Calculated properties

r2SCAN, harmonic predicts that K3BaHTe2 [I4mm] (element: Ba) has a frequency of the lowest optical phonon at the zone's centre by r2SCAN (negative if imaginary) of 44 cm⁻¹, a highest phonon at Γ without the LO shift by r2SCAN of 739 cm⁻¹, a lowest phonon among the waves that double the cell (negative if imaginary) by r2SCAN of 26 cm⁻¹, a most imaginary phonon (negative, or 0 if there is none) by r2SCAN of 0 cm⁻¹, a top of the phonon spectrum by r2SCAN of 803 cm⁻¹ and a mean phonon frequency by r2SCAN of 180 cm⁻¹. r2SCAN, harmonic predicts that MgKN [No. 129] (element: K) has a frequency of the lowest optical phonon at the zone's centre by r2SCAN (negative if imaginary) of 105 cm⁻¹, a highest phonon at Γ without the LO shift by r2SCAN of 469 cm⁻¹, a lowest phonon among the waves that double the cell (negative if imaginary) by r2SCAN of 42 cm⁻¹, a most imaginary phonon (negative, or 0 if there is none) by r2SCAN of 0 cm⁻¹, a top of the phonon spectrum by r2SCAN of 564 cm⁻¹ and a mean phonon frequency by r2SCAN of 281 cm⁻¹.